Calculated properties

Ag3SSe3Ta (R3m) was studied in HSE06 (remark: doubtful: it includes the strain energy of another functional's geometry), where its formation energy from the elements equals -0.57 eV/atom.
Within r2SCAN+D3(BJ), Al2Se5 (C2/m) is found to have a formation energy from the elements of -0.67 eV/atom.
AsCaInO (P63mc) was studied in r2SCAN+D3(BJ)-ATM (remark: without LO-TO splitting), where its highest optical phonon frequency at Γ equals 569 cm^-1.
Al4S4SeTe (Cm) (biaxially strained by -1.5% in the (100) plane) was studied in TASK, where its calculated Eg equals 1.84 eV.
Cd4S3Se (P3m1) was studied in HSE06, where its calculated smallest direct gap equals 1.731 eV.
Ir3Mo2PtW2 (Cmm2) was studied in PET-OMat-S (machine-learned potential), where its lowest optical-branch frequency at the BZ center (negative for an imaginary mode) equals 100.7 cm^-1.
Within LDA, Ga5In2P3Sb4 (R3m) (remark: doubtful: it includes the strain energy of another functional's geometry) is found to have a formation energy from the elements of -0.18 eV/atom.
CNTi2 (P3m1) was studied in r²SCAN, where its intrinsic resistivity at 300 K equals 21.6 μΩ-cm.